Computed values

We ran BEEF-vdW against the same mixture on Zn2TcO4 (space group Imm2) (compare: mixture) and found that its BEEF-vdW energy relative to the mixture of competing phases is 42 meV atom⁻¹.
When BaAgAs (space group P63/mmc) is calculated with r²SCAN+rVV10, the calculated electronic band gap is 0.39 eV.
We ran r²SCAN+rVV10 on Ba2CrO3I (space group P4/nmm) and found that its net magnetic moment μ is 0.00 μB/atom.
We ran DFT (r2SCAN) on orthorhombic Mn$_{13}$Na$_{10}$P$_{12}$ (space group Pmm2, #25) (remark: the magnetic order is undecided) and found that its net magnetic moment μ is 0.14 μB/atom.
We ran r²SCAN+rVV10 on CaSnO2F2 (space group P21/c) and found that its E$_{form}$ is -2.90 eV atom⁻¹.
We ran PBE linear response on orthorhombic MnCu$_{2}$O$_{3}$ (space group Cmc2$_{1}$, #36) (transition: Curie) and found that its paramagnetic Curie temperature θ$_{p}$ from linear-response theory is 422 K, its magnon bandwidth from linear-response theory is 103 meV and its linear-response spin-wave stiffness constant is 309 meV Å².
When monoclinic CoBiBa$_{2}$O$_{6}$ (space group C2/m, #12) is calculated with DFT (r2SCAN), the net magnetic moment μ is 0.00 μB/atom.
We ran DFT (r2SCAN) on hexagonal K$_{2}$TiTe$_{3}$O$_{9}$ (space group P6$_{3}$/m, #176) and found that its E$_{form}$ is -1.71 eV atom⁻¹.
We ran DFT (r2SCAN) on Ni2Sc3B2N3 (space group I4/mmm) and found that its bulk modulus B$_{0}$ is 215 GPa.
When orthorhombic TcAcNaO$_{4}$ (space group Aem2, #39) is calculated with DFT (r2SCAN), the net magnetic moment μ is 0.00 μB/atom.
We ran a learned potential, which relaxed it where DFT didn't on triclinic B$_{7}$Se$_{2}$ (space group P$\bar{1}$, #2) and found that its MLIP-relaxed volume is 11.17 Å^3/atom, its formation energy after relaxation with a machine-learned potential only is -0.122 eV atom⁻¹ and its ML-potential energy above competing phases at the potential's own optimised structure is 18 meV atom⁻¹.
We ran DFT (PBE) on GdBS3 (space group Pna21) and found that its ρ is 4.44 g/cm3, its signed distance to the hull of all other phases (positive above) is 28 meV atom⁻¹ and its cohesive energy of the solid is 5.06 eV atom⁻¹.
We ran DFT (PBE) on RbMn4As3 (space group P4/mmm) and found that its ρ is 5.09 g/cm3, its signed distance to the hull of all other phases (positive above) is 54 meV atom⁻¹, its cohesive energy of the solid is 3.39 eV atom⁻¹ and its N(E$_{F}$) is 0.25 per eV per atom.
We ran DFT (r2SCAN) on orthorhombic IrReSi$_{3}$ (space group Pcca, #54) (spin-unpolarized) and found that its E$_{form}$ is -0.34 eV atom⁻¹.
We ran DFT (r2SCAN) on tetragonal MgLa$_{2}$O$_{4}$ (space group P4$_{2}$/ncm, #138) and found that its E$_{form}$ is -3.45 eV atom⁻¹.
When tetragonal Ru$_{2}$YB$_{2}$C (space group I4/mmm, #139) (spin-unpolarized) is calculated with DFT (r2SCAN), the E$_{form}$ is -0.37 eV atom⁻¹.